Task: estimate the RPBE//rev-vdW-DF2 result for the loss of one O atom from adsorbed MoOCl to the Mo(110) surface, leaving MoCl* and O* (remark: this method puts whole depositions too far uphill).
Answer: ΔrE for separately adsorbed species -0.09 eV

Task: estimate the RPBE//r²SCAN+rVV10 result for the reaction phenol → C6H5O* + H* (by C-H scission, with the H going to the surface's N) on clean TiN(100) surface (1.16 nm² supercell) (remark: not checked against measurements).
Answer: ΔE, separated reactants → adsorbed products 1.25 eV

Q: What does r²SCAN on r²SCAN+rVV10 geometries give for the reaction Si-H + HBr → Si-Br + H2 of one molecule with one Si-H bond in a-SiN:H ([H] = 20 at.%, cell composition Si44N62H26) (cleavage of one typical 1.47 Å bond between the attacked Si (bonded to 1 H, 3 N) and H (bonded to 1 Si)) (remark: the same calculation in r2SCAN+rVV10 missed its lab check on reaction energies; the glass is a bond-switching model)?
A: The reaction energy (relative to the gas-phase molecule and pristine glass, by-product in the gas phase, negative if exothermic) is 0.61 eV.

Q: What does r²SCAN+rVV10 give for the reaction OH* + EtSH → SEt* + H2O (EtSH = ethanethiol) on amorphous HfO2 with 6.7 OH/nm² (1.19 nm² supercell) (remark: not checked against measurements; one patch of a glass that a learned potential made)?
A: The ΔE, separated reactants → adsorbed products is -0.84 eV, the reaction energy to the fully separated products, referenced to the separated reactants is 0.13 eV, the net reaction energy with reactants and products at infinite separation and the surface annealed is 0.02 eV and the E_des of the gaseous product is 0.96 eV.

Task: estimate the RPBE//r²SCAN+rVV10 result for the reaction SiH2Cl* → SiHCl* + H* (decomposition of an adsorbed fragment; the group's H moves to a surface Si atom that is three or more bonds from its site, and its Si atom bonds to a surface Si atom that is two bonds from its site) at the two atoms of one dimer (Si-SiH2Cl and Si-Cl) on otherwise adsorbate-free Si(001) 2×1 surface with one C atom in the subsurface directly under the adsorption site (2.36 nm² surface cell) (remark: not checked against measurements; other bonds change too).
Answer: reaction energy (negative = exothermic) -1.09 eV

Task: estimate the ωB97M-V//r²SCAN+rVV10 result for the reaction BuSH → SBu* + H* (by S-H scission, opening one of the surface's Si-N bonds; BuSH = butanethiol) on amorphous Si2N2O with 1.7 NH2, 3.4 OH and 3.4 NH per nm² (1.18 nm² cell) (remark: not checked against measurements; its edge-sharing tetrahedra may be unusually reactive; one patch of a glass that a learned potential made; the slab has a lower form).
Answer: ΔE, separated reactants → adsorbed products -0.85 eV

Q: What does rev-vdW-DF2//r²SCAN+rVV10 give for the reaction [C6H4N3]H* + HfCl4 → [C6H4N3]HfCl3* + HCl at a full inhibitor layer of benzotriazole (bound by benzotriazole → C6H5N3*; 2.0 per nm²) on bare W(110) (1.48 nm² cell) (remark: not checked against measurements)?
A: The ΔE, separated reactants → adsorbed products is -0.16 eV and the reaction energy to the fully separated products, referenced to the separated reactants is 0.27 eV.

Task: estimate the rev-vdW-DF2//r²SCAN+rVV10 result for the reaction [C4H9S]* + MoCl5 → Cl* + [C4H9S]MoCl4 at a full inhibitor layer of butanethiol (bound by BuSH + OH* → C4H9S* + H2O; 2.7 per nm²) on amorphous TiO2 with 4.1 OH/nm² (1.46 nm² supercell) (remark: not checked against measurements; one patch of a glass that a learned potential made; the separated products may be too high).
Answer: reaction energy to the fully separated products, referenced to the separated reactants -0.57 eV